When the aqueous cleavage of the Si-O bond of SiF3-OSiF3 (a cluster model of SiO2) by HF (3 further explicit waters, etchant at 1 mol/L, associative path) is calculated with ωB97M-V/SMD//B3LYP-D4 (remark: this method missed its lab check; the change with temperature is unreliable), the largest free energy barrier at 80 °C measured from the reactants or any preceding minimum is 32.9 kJ mol⁻¹ and the log10 of the Eyring rate constant per bond (s⁻¹) at 80 °C and 1 M etchant is 8.0.

We ran rev-vdW-DF2//r2SCAN+rVV10 on the reaction N-H* + Ru(EtCp)(NC4H4) → N-Ru(NC4H4)* + EtCpH (Ru(EtCp)(NC4H4) = (ethylcyclopentadienyl)(pyrrolyl)ruthenium) on a-Si₃N₄ with 4.3 NH₂/nm² and 4.3 NH/nm² (1.16 nm² cell) (remark: not checked against measurements; a structure isn't fully relaxed; its edge-sharing tetrahedra may be unusually reactive; one patch of a glass that a learned potential made; the slab has a lower form) and found that its overall reaction energy, separated reactants to separated products is 2.85 eV and its energy of desorption of the volatile product is 2.02 eV.

We ran r2SCAN-D4//ωB97X-D3(BJ) on gaseous PtCp(OH) (name: (cyclopentadienyl)(hydroxo)platinum) and found that its S–T gap E_triplet − E_singlet (without ZPVE) is 0.41 eV.

When the gas-phase ion-pair formation e⁻ + AlH2(NMe2) → AlH2⁺ + NMe2⁻ + e⁻ is calculated with B2GP-PLYP-D3(BJ)//ωB97X-D3(BJ) (remark: not checked against measurements), the minimum energy thermochemically required for the reaction at 0 K is 10.68 eV.

When the gas-phase ion-pair formation e⁻ + AlHMe → AlMe⁺ + H⁻ + e⁻ is calculated with B2GP-PLYP-D3(BJ)//ωB97X-D3(BJ) (remark: not checked against measurements), the minimum energy thermochemically required for the reaction at 0 K is 9.11 eV.

We ran optB88-vdW//rev-vdW-DF2 on I atom transfer from adsorbed Al(CH₃)₂I to the Al-terminated Al₃Ti(110) surface, leaving Al(CH₃)₂* (remark: the same calculation in rev-vdW-DF2 missed its lab check; no saddle, as the path falls straight to the products; further bonds break past the saddle; the top lies below the separated reactants or products) and found that its maximum energy along the proposed reaction path, relative to the gas-phase reactant is -1.31 eV.

We ran transition-state theory with Eckart tunneling on PBE0-D3(BJ)//ωB97X-D3(BJ) on the gas-phase reaction HfCp2Cl2 + SiF(OH)(OSiH3)2 → Hf(OSiF(OSiH3)2)CpCl2 + CpH (second reactant: a molecular model of a silanol beside a fluoride; surface modeled: silica) (remark: not checked against measurements) and found that its log₁₀[k∞(100 °C)/(cm³ molec⁻¹ s⁻¹)] is -22.8, its log₁₀[k∞(200 °C)/(cm³ molec⁻¹ s⁻¹)] is -21.7, its log₁₀[k∞(300 °C)/(cm³ molec⁻¹ s⁻¹)] is -21.0 and its log₁₀[k∞(400 °C)/(cm³ molec⁻¹ s⁻¹)] is -20.5.

When C₂H₆ adsorbed on the hydroxylated monoclinic ZrO₂ (-111) surface (4.5 bridging OH/nm²) (coverage 0.75 per nm², intact) is calculated with r2SCAN+rVV10, the energy cost of deforming the surface to its adsorbed geometry is 0.01 eV, the E_def(adsorbate) is 0.01 eV, the interaction energy of adsorbate and substrate frozen in their adsorbed geometries is -0.40 eV and the non-local dispersion part of the adsorption energy is -0.23 eV.